| crystal | system | theory | remark | result |
|---|---|---|---|---|
| amorphous Ga-Zn-O with Ga:Zn = 1:2 | O atom (bonded to 2 Ga and 1 Zn at 1.82 to 2.00 Å), defect-free, quenched sample 5 | LAK on r²SCAN geometries | such values missed their lab check; a learned potential made the glass | ¹⁷O quadrupole coupling constant (C_Q) 5.07 MHz |
| gaseous CF3CHFCF3 | name: 1,1,1,2,3,3,3-heptafluoropropane | binary-encounter-Bethe (BEB) theory on G0W0 levels//ωB97X-D3(BJ) | this method missed its lab check | total electron-impact ionization cross section at the peak 12.6 Å² |